DFT results

r2SCAN meta-GGA gives monoclinic Au8Zn2Ga (space group C2/m) a density of states N(E) averaged over approximately E_F ± 0.4 eV of 0.268 states/eV per atom.

LAK gives TiV2NbO8 (space group P2/m) a density of states N(E) averaged over approximately E_F ± 0.4 eV of 0.282 states/eV per atom, a spin polarization around the Fermi energy of 97.37 % and a highest spin moment of any atom of 1.405 μ_B.